DFT results

HfTiZr2N4 (Pmm2), 1 + 1 superlattice / MACE-MPA-0 (machine-learned potential) / bulk modulus: 247 GPa
MgCdSe2 (P3m1) / GGA-PBE / volume: 28.4 Å³/atom
trigonal SnPbSSe (P3m1, no. 156), superlattice with a 2 + 2 repeat / GGA-PBEsol / computed band gap: 0.00 eV
TiSeTe, sheet, two layers, parallel, Se over Te / DFT-LDA / density of states within about 0.2 eV of the Fermi level: 0.443 states/eV per atom / binding energy of the two layers: 0.136 J/m²